DFT results

crystal, space group, method, remark, result
Sc2Ta2N (scandium tantalum nitride), "P4/nmm, No. 129", r2SCAN, -, E_form -0.83 eV/atom
Fe2Nb4O13, C2/m, HSE06, -, E_form -2.46 eV/atom
Al2IrO6 (aluminum iridium oxide), "P4_2/mnm, No. 136", r2SCAN, -, shear modulus μ 129 GPa; Young modulus 329 GPa
KFe3O5 (potassium iron oxide), "R3, No. 146", r²SCAN+U, -, net magnetic moment μ 0.00 μB/atom
Al4TiO8 (aluminum titanium oxide), "R-3m, No. 166", HSE06, -, E_form -2.90 eV/atom
Mg-Co-Al compound MgCoAl, "Imma, No. 74", PBEsol, the magnetic order is undecided, largest atomic magnetic moment 0.76 μB; saturation magnetic polarisation Js 0.00 T; magnitude of the spin polarization at the Fermi level 0.00 %; ferromagnetic stabilization energy relative to the lowest competing magnetic order -2 meV per magnetic atom
HfSnF8 (hafnium tin fluoride), "Cmmm, No. 65", r2SCAN, -, E_form -3.28 eV/atom
KSbTeSe, P21/c, vdW-DF-cx, -, E_form -0.57 eV/atom